{"compound": "TaAl2C2", "space_group": "P63/mmc", "method": "PET-OMat-S (machine-learned potential)", "compression modulus [GPa]": 159}
{"compound": "TiMo", "space_group": "C2/m", "method": "PET-OMAD-S (machine-learned potential)", "compression modulus [GPa]": 165}
{"compound": "Cu2CoGeTe4", "space_group": "I-42m", "method": "PET-OMat-S (machine-learned potential)", "remark": "not the ground state", "compression modulus [GPa]": 37}
{"compound": "Sn2SiGe2", "space_group": "Cm", "method": "PET-OMAD-S (machine-learned potential)", "compression modulus [GPa]": 54}